compound & space group & case & functional & remark & isotropic ²⁹Si hyperfine coupling a [MHz] & axial ²⁹Si hyperfine coupling b (A∥ = a + 2b) [MHz] \\
\hline
diamond cubic Si & Fd-3m & Cu on Si's site, charge -2, spin 1/2, about Cs symmetry, nucleus: Si with 4 Si at 2.34 to 2.36 Å, 5.81 Å from the atom with the most spin & PBEsol on HSE06 geometries & the isotropic part lacks core polarization & -9.83 & -2.17 \\